Calculated properties

DFT (PBEsol) run on Fe5Co4Ge (space group C2/m), (100) surface, 11.5 Å film finished: work function = 4.48 eV
r²SCAN+SOC run on orthorhombic Au12CuIn3 (space group Amm2), neutral vacant Au site (Va_Au) (site 5 of 7), 32-atom cell, from the pure elements (remark: doubtful: it includes the strain energy of another functional's geometry) finished: formation energy = 0.16 eV
DFT (PBEsol) run on TaMn5Al4 (space group P4/mmm) finished: lattice constant a = 2.986 Å, lattice constant c = 14.28 Å, density = 7.349 g/cm³, mean distance to the nearest neighbour = 2.536 Å, shortest distance between two atoms = 2.524 Å
AM05 run on trigonal HfCuZn (space group P31m) finished: density of states within about 0.4 eV of the Fermi level = 0.635 states/eV per atom